Relaxed structures from a DFT study of the ligand transfer F* + TiCl4 → Cl* + TiFCl3, which hands Cl to a top Y atom (originally bonded to 8 F) on YF3(010)

They can include metastable forms and reference structures, such as a clean host or a free molecule. Learned potentials proposed many of the starting structures, and made any amorphous part.

A slab (Cl4F108TiY36), relaxed in r2SCAN+rVV10 with the first 36 atoms held:
149
Lattice="13.0249 0 0 4.3416 12.7437 0 0 0 27.5" pbc="T T F"
F 1.567 1.014 6
F 5.909 1.014 6
F 10.25 1.014 6
F 4.946 4.2 6
F 9.287 4.2 6
F 13.629 4.2 6
F 5.909 7.386 6
F 10.25 7.386 6
F 14.592 7.386 6
F 4.946 10.572 6
F 9.287 10.572 6
F 13.629 10.572 6
F 3.89 0.137 7.216
F 8.231 0.137 7.216
F 12.573 0.137 7.216
F 2.623 3.323 7.216
F 6.965 3.323 7.216
F 11.306 3.323 7.216
F 3.889 6.509 7.216
F 8.231 6.509 7.216
F 12.573 6.509 7.216
F 6.965 9.695 7.216
F 11.306 9.695 7.216
F 15.648 9.695 7.216
Y 4.694 2.387 7.258
Y 9.035 2.386 7.258
Y 13.377 2.387 7.258
Y 6.161 5.572 7.258
Y 10.502 5.572 7.258
Y 14.844 5.572 7.258
Y 4.694 8.758 7.258
Y 9.035 8.758 7.258
Y 13.377 8.758 7.258
Y 6.161 11.944 7.258
Y 10.502 11.944 7.258
Y 14.844 11.944 7.258
F 1.619 1.061 8.572
F 5.96 1.056 8.569
F 10.299 1.054 8.578
F 4.897 4.243 8.572
F 9.233 4.245 8.571
F 13.578 4.238 8.574
F 5.962 7.43 8.569
F 10.301 7.427 8.574
F 14.641 7.429 8.572
F 4.895 10.614 8.573
F 9.235 10.617 8.569
F 13.573 10.615 8.572
F 3.827 2.143 9.395
F 8.154 2.143 9.383
F 12.498 2.133 9.397
F 2.696 5.334 9.389
F 7.034 5.331 9.39
F 11.377 5.322 9.388
F 3.824 8.512 9.391
F 8.16 8.515 9.383
F 12.498 8.51 9.39
F 7.033 11.709 9.386
F 11.373 11.697 9.395
F 15.717 11.7 9.397
Y 2.45 0.843 10.693
Y 6.799 0.831 10.675
Y 11.142 0.823 10.71
F 1.8 3.049 10.675
F 10.462 3.029 10.693
F 6.146 3.056 10.692
Y 4.053 4.025 10.685
Y 8.388 4.021 10.671
Y 12.736 3.997 10.695
F 4.724 6.236 10.686
F 9.061 6.235 10.687
F 13.396 6.223 10.698
Y 6.803 7.209 10.681
Y 11.141 7.194 10.687
Y 15.479 7.212 10.687
F 6.146 9.42 10.69
F 10.475 9.417 10.693
F 14.82 9.419 10.671
Y 4.053 10.39 10.686
Y 8.386 10.398 10.673
Y 12.734 10.384 10.689
F 4.712 12.602 10.689
F 9.059 12.611 10.688
F 13.405 12.599 10.691
F 8.186 2.125 11.958
F 12.488 2.122 11.992
F 3.819 2.156 11.984
F 2.691 5.336 11.97
F 7.045 5.342 11.984
F 11.345 5.295 11.953
F 3.83 8.515 11.977
F 8.196 8.503 11.962
F 12.493 8.492 11.961
F 7.016 11.705 11.96
F 11.39 11.719 11.987
F 15.715 11.676 11.995
F 1.608 1.065 12.809
F 5.986 1.09 12.795
F 9.198 4.244 12.792
F 13.59 4.201 12.792
F 4.893 4.266 12.803
F 5.985 7.436 12.801
F 14.657 7.467 12.799
F 4.885 10.616 12.803
F 13.588 10.566 12.797
F 9.202 10.656 12.773
F 10.303 1.002 12.871
F 10.331 7.405 12.869
F 12.606 6.432 14.007
F 11.238 9.741 14.028
F 3.919 0.152 14.111
Y 4.687 2.405 14.114
Y 8.988 2.382 14.067
F 6.965 3.334 14.123
F 11.269 3.307 14.077
Y 10.542 5.494 14.093
Y 6.188 5.588 14.12
Y 14.847 5.58 14.089
Y 13.269 8.694 14.122
Y 4.699 8.757 14.114
Y 9.028 8.806 14.082
F 6.981 9.692 14.101
Y 14.861 11.84 14.142
Y 6.182 11.942 14.101
Y 10.497 11.972 14.104
F 8.259 0.15 14.219
F 12.566 0.116 14.19
Y 13.376 2.382 14.193
F 2.63 3.332 14.191
F 3.901 6.527 14.163
F 8.306 6.531 14.213
F 15.658 9.69 14.21
F 13.62 4.276 15.345
F 13.491 10.512 15.319
F 9.263 10.616 15.343
F 1.649 0.976 15.363
F 5.916 1.044 15.364
F 9.292 4.147 15.356
F 4.979 4.219 15.37
F 5.938 7.397 15.365
F 14.525 7.367 15.364
F 5.018 10.544 15.37
F 10.27 1.045 15.462
Cl 10.571 7.491 15.951
F 12.347 2.141 16.314
Cl 15.68 11.675 17.05
Ti 11.211 1.143 17.316
Cl 9.306 1.98 18.015
Cl 12.363 1.277 19.166

A slab (Cl4F108TiY36), relaxed in r2SCAN+rVV10 with the first 36 atoms held:
149
Lattice="13.0249 0 0 4.3416 12.7437 0 0 0 27.5" pbc="T T F"
F 1.567 1.014 6
F 5.909 1.014 6
F 10.25 1.014 6
F 4.946 4.2 6
F 9.287 4.2 6
F 13.629 4.2 6
F 5.909 7.386 6
F 10.25 7.386 6
F 14.592 7.386 6
F 4.946 10.572 6
F 9.287 10.572 6
F 13.629 10.572 6
F 3.89 0.137 7.216
F 8.231 0.137 7.216
F 12.573 0.137 7.216
F 2.623 3.323 7.216
F 6.965 3.323 7.216
F 11.306 3.323 7.216
F 3.889 6.509 7.216
F 8.231 6.509 7.216
F 12.573 6.509 7.216
F 6.965 9.695 7.216
F 11.306 9.695 7.216
F 15.648 9.695 7.216
Y 4.694 2.387 7.258
Y 9.035 2.386 7.258
Y 13.377 2.387 7.258
Y 6.161 5.572 7.258
Y 10.502 5.572 7.258
Y 14.844 5.572 7.258
Y 4.694 8.758 7.258
Y 9.035 8.758 7.258
Y 13.377 8.758 7.258
Y 6.161 11.944 7.258
Y 10.502 11.944 7.258
Y 14.844 11.944 7.258
F 1.624 1.059 8.567
F 5.964 1.059 8.566
F 10.301 1.056 8.569
F 4.894 4.249 8.57
F 9.233 4.247 8.574
F 13.578 4.246 8.568
F 5.96 7.426 8.579
F 10.297 7.429 8.579
F 14.637 7.427 8.574
F 4.895 10.611 8.57
F 9.235 10.609 8.575
F 13.576 10.609 8.575
F 3.83 2.145 9.385
F 8.164 2.144 9.387
F 12.502 2.139 9.379
F 2.696 5.338 9.399
F 7.036 5.334 9.411
F 11.379 5.336 9.388
F 3.814 8.511 9.387
F 8.155 8.509 9.401
F 12.496 8.507 9.4
F 7.032 11.695 9.383
F 11.374 11.694 9.385
F 15.715 11.697 9.378
Y 2.463 0.833 10.671
Y 6.805 0.835 10.67
Y 11.141 0.826 10.681
F 10.473 3.038 10.679
F 1.801 3.05 10.661
F 6.145 3.059 10.679
Y 4.057 4.028 10.682
Y 8.397 4.017 10.689
Y 12.736 4.01 10.674
F 4.733 6.236 10.702
F 9.061 6.236 10.704
F 13.401 6.227 10.706
Y 6.804 7.204 10.713
Y 11.13 7.204 10.705
Y 15.472 7.211 10.693
F 6.135 9.409 10.706
F 10.472 9.414 10.702
F 14.823 9.418 10.681
Y 4.044 10.394 10.668
Y 8.384 10.384 10.69
Y 12.73 10.382 10.693
F 4.71 12.602 10.669
F 9.052 12.607 10.68
F 13.397 12.599 10.677
F 11.345 5.297 11.949
F 8.165 2.138 11.975
F 12.504 2.126 11.959
F 3.814 2.155 11.962
F 2.711 5.346 11.993
F 7.066 5.334 12.022
F 3.852 8.506 11.962
F 8.183 8.495 11.997
F 12.493 8.491 11.982
F 7.006 11.699 11.956
F 11.367 11.712 11.959
F 15.694 11.684 11.961
F 10.302 1.036 12.793
F 1.619 1.055 12.778
F 5.962 1.09 12.772
F 9.228 4.229 12.813
F 13.599 4.21 12.765
F 4.919 4.25 12.795
F 14.683 7.481 12.821
F 4.851 10.635 12.787
F 9.19 10.642 12.791
F 13.564 10.574 12.806
F 5.991 7.399 12.888
F 10.322 7.413 12.905
F 12.662 6.389 13.964
F 8.232 0.133 14.143
F 12.573 0.116 14.141
F 3.871 0.171 14.108
Y 4.657 2.38 14.092
Y 9.039 2.352 14.111
Y 13.389 2.374 14.095
F 2.596 3.305 14.13
F 11.323 3.284 14.101
Y 10.574 5.492 14.097
Y 14.848 5.574 14.103
Y 4.648 8.786 14.072
F 6.927 9.719 14.06
F 11.259 9.782 14.062
Y 6.155 11.945 14.094
Y 14.832 11.909 14.106
Y 10.494 11.981 14.078
F 6.975 3.331 14.182
Y 6.214 5.51 14.158
F 3.919 6.55 14.227
Y 13.271 8.71 14.154
Y 9.01 8.822 14.172
F 15.653 9.706 14.175
F 8.313 6.538 14.283
F 5.897 1.044 15.348
F 4.854 4.189 15.323
F 13.61 4.196 15.343
F 9.274 10.692 15.345
F 1.569 1.003 15.36
F 10.254 0.984 15.364
F 9.36 4.139 15.367
F 14.523 7.359 15.38
F 13.595 10.541 15.361
F 4.969 10.552 15.367
F 5.932 7.439 15.467
Cl 10.794 7.494 15.92
F 7.961 8.602 16.291
Cl 7.051 5.352 17.06
Ti 6.884 7.565 17.317
Cl 4.968 8.356 18.034
Cl 8.065 7.736 19.142
